DFT results

When Zr₃TiPb₂O₄ (Amm2, no. 38) is calculated with GGA-PBEsol, the mean density of states in a window of roughly ±0.4 eV centred on E_F is 0.543 states/eV per atom, the electron spin polarization in an energy window around E_F is 15.26 % and the maximum atom-resolved spin moment is 0.470 μ_B.
When Mg2Si2PSbAs2 (C2) (+3% biaxial strain in the (001) plane, other dimensions held) is calculated with r²SCAN, the energy relative to the unstrained structure is 19.19 meV atom⁻¹ and the average in-plane stress (tensile positive) is 3.982 GPa.
We ran PET-OMAD-S (machine-learned potential) on Cs₂Ba₂AsSb (P4mm, no. 99) (P = 0.5 GPa) and found that its cell volume per atom is 46 Å3/atom.
When Na3TaSe4 (I-42m) is calculated with MACE-MPA-0 (machine-learned potential), the VRH shear modulus G is 5.15 GPa, the Young's modulus E in the Hill approximation is 14.34 GPa, the C11 is 28.83 GPa, the C12 is 19.79 GPa, the C13 is 19.44 GPa and the C33 is 25.53 GPa.
We ran HSE06 on L12 MnPt₃ (Pm-3m, no. 221) and found that its mean density of states in a window of roughly ±0.2 eV centred on E_F is 0.455 states/eV per atom, its electron spin polarization in an energy window around E_F is 13.01 % and its maximum atom-resolved spin moment is 4.351 μ_B. Measurements on it find an ordered moment of 3.64 μB (Cu3Au type, for Mn, ordered state).
We ran HSE06 on CuInSn (P2₁/m, no. 11) and found that its mean density of states in a window of roughly ±0.2 eV centred on E_F is 0.245 states/eV per atom.
We ran PET-OMAD-S+D3(BJ) (machine-learned potential) on MgHgZn₂O₄ (Pmm2, no. 25) and found that its lowest zone-center optical phonon frequency (negative if imaginary) is 28.55 cm⁻¹, its average κ_L at 300 K is 3.804 W/m·K and its isotropic average of the lattice thermal conductivity tensor at 300 K in the absence of isotopic disorder is 3.935 W/m·K.
When TaPd (P4/nmm) (+3% biaxial strain in the (001) plane, other dimensions held) is calculated with r²SCAN, the mean density of states in a window of roughly ±0.2 eV centred on E_F is 0.529 states/eV per atom, the mean Fermi velocity ⟨v_F⟩ is 4.583 10⁵ m/s, the energy relative to the unstrained structure is 42.67 meV atom⁻¹ and the average in-plane stress (tensile positive) is 12.91 GPa.
When Ag₂AlGaSe₂Te₂ (C2, no. 5) is calculated with r2SCAN+D3(BJ)-ATM, the cell volume per atom is 27 Å3/atom.
We ran HSE06 on SrRhO₆I (P312, no. 149) and found that its lattice parameter along the a axis is 5.183 angstrom, its lattice constant c is 5.394 angstrom, its theoretical density is 5.472 g/cc and its average distance from each atom to its closest neighbor is 1.973 angstrom.
We ran HSE06 on Ta₂W₂Cu (C2/m, no. 12) and found that its lowest zone-center optical phonon frequency (negative if imaginary) is 72.42 cm⁻¹.
When Pb₃CdSn₂Te₆ (Amm2, no. 38) is calculated with r²SCAN, the mean density of states in a window of roughly ±0.4 eV centred on E_F is 0.101 states/eV per atom.
When Y₂SnAlC (P4/mmm, no. 123) is calculated with GGA-PBEsol, the ΔH_f is -0.6 eV atom⁻¹.
When RbCaH₂F (P4/mmm, no. 123) is calculated with WC (remark: without LO-TO splitting), the ω_max(Γ) is 1170 cm⁻¹.
We ran GGA-PBEsol on LaRhF6 (R-3) (remark: without LO-TO splitting) and found that its ω_max(Γ) is 598 cm⁻¹.
When Ag₂UO₄ (I4/mmm, no. 139) is calculated with r²SCAN, the effective mass of electrons is 0.50 m0.